DFT results

Calculations on an As dangling bond (backed by one As, one Ga and one In) with added OH near the interface of Al2O3 on As-terminated In0.5Ga0.5As(001) (in the In0.5Ga0.5As, 0.9 Å away from interface 1 with Al2O3, top (001) face, arsenic termination) with hybrid DFT (HSE06) (remark: one site in one model; the site was built around H, so may be tight; a lower structure may be missing; the passivant doesn't stay bonded at the defect; the defect moves or rebonds away from this site; not checked against measurements) yield a free-radical OH binding energy (positive for binding), total charge -1 unchanged of 3.73 eV, a binding energy (positive if bound) relative to a free OH radical (Fermi level at mid-gap of In0.5Ga0.5As) of 3.73 eV and a binding energy (positive if bound) relative to a free OH radical (Fermi level at the CBM of In0.5Ga0.5As) of 3.76 eV.
With hybrid DFT (HSE06), we obtain for a Si dangling bond (backed by two O and one Si) with added OH near the interface of SiO2 on Si(110) (1.4 Å into the a-SiO2 from interface 1) (remark: one site in one model; the site was built around H, so may be tight; a lower structure may be missing; not checked against measurements) a free-radical OH binding energy (positive for binding), total charge 0 unchanged of 5.39 eV, a binding energy (positive if bound) relative to a free OH radical (Fermi level at the VBM of Si) of 4.77 eV, a binding energy (positive if bound) relative to a free OH radical (Fermi level at mid-gap of Si) of 5.33 eV and a binding energy (positive if bound) relative to a free OH radical (Fermi level at the CBM of Si) of 5.39 eV.